At the DD-r2SCANH with spin-orbit coupling level, HgBe2O3 (mercury beryllium oxide) (Cmmm) shows a computed VBM–CBM gap of 3.49 eV. According to hybrid DFT (HSE06), Rb2HgO2 (rubidium mercury oxide) (I4/mmm) has a computed VBM–CBM gap of 3.47 eV. At the hybrid DFT (HSE06) level, Na6Ge2O7 (C2) shows a computed VBM–CBM gap of 4.64 eV. At the hybrid DFT (HSE06) level, RbGe3As3 (Cmc21) shows a computed VBM–CBM gap of 1.53 eV.